holmium tritelluride (space group Cmcm, #63); r2SCAN+rVV10; interband ε2 (0.5 eV): 25; interband ε2 (0.75 eV): 32; interband ε2 (1 eV): 15; interband ε2 (1.25 eV): 7.1; interband ε2 (1.5 eV): 4.3; interband ε2 (2 eV): 2.2
Zr₂CuB₂ (space group Cmmm, #65); r2SCAN meta-GGA; wavelength (dip in reflectance): 520 nm; reflectance (dip in reflectance): 38 %
Ti4Nb2Bi (space group C2); r2SCAN meta-GGA; states at the Fermi level per eV per atom of its element (Ti 3d): 1.11; states at the Fermi level per eV per atom of its element (Nb 4d): 0.70; states at the Fermi level per eV per atom of its element (Bi 6s): 0.019; states at the Fermi level per eV per atom of its element (Bi 6p): 0.11
MgFe₅ (space group F4̄3m, #216); r2SCAN meta-GGA; states at the Fermi level: 1.35 per eV per atom
Ba2AuP3 (space group Fmmm); r2SCAN+rVV10; mean Bader charge (Ba): 1.37 e; mean Bader charge (Au): -0.56 e; mean Bader charge (P): -0.73 e
La₆Bi₂ON (space group Fm3̄m, #225); r2SCAN+rVV10; wavelength (dip in reflectance): 520 nm; reflectance (dip in reflectance): 20 %
Y8BSe3S4 (space group R-3m); r2SCAN meta-GGA; width of hyperbolic range: 0.00 eV; mean interband ε2 from 800 to 2500 nm: 16
C₁₂H₁₀O₂PbS₂ (space group P2₁/c, #14); r2SCAN+rVV10; elastic constant (C11): 86.4 GPa; elastic constant (C12): 23.8 GPa; elastic constant (C13): 9.5 GPa; elastic constant (C22): 46.7 GPa; elastic constant (C23): 23.8 GPa; elastic constant (C33): 27.7 GPa
Hg₂TlF (space group Pmmn, #59); r2SCAN+rVV10; cohesive energy: 2.07 eV/atom; density: 10.47 g/cm³; formation energy with spin-orbit coupling: -0.823 eV/atom
HfF4 (space group P42/m); r2SCAN meta-GGA; bulk modulus: 114 GPa
Li₅SiN₃ (space group C2/c, #15); r2SCAN meta-GGA; electron mass (at 3° from c): 0.29 m_e; electron mass (along b): 0.55 m_e; electron mass (at 3° from the normal to the bc plane): 0.76 m_e
C₂H₅FeN₂O₃S (space group C2/c, #15); HSE06 hybrid DFT; calculated least direct gap: 3.40 eV